DFT results

NZr [Fm-3m], bound O–vacancy pair, with the vacancy on the N site, / PBEsol on rescaled r2SCAN geometries (remark: not checked against measurements) / log10 of the vacancy concentration per host atom required to trap 50% of the O at 100 °C -60.0 / log10 of the vacancy concentration per host atom required to trap 50% of the O at 400 °C -33.5 / log10 of the vacancy concentration per host atom required to trap 50% of the O at 800 °C -21.3